We ran r2SCAN on Fe5Al3 (space group Im-3m) and found that its NN Fe–Al separation is 2.53 angstrom and its Fe–Fe nearest-neighbor distance is 2.53 angstrom.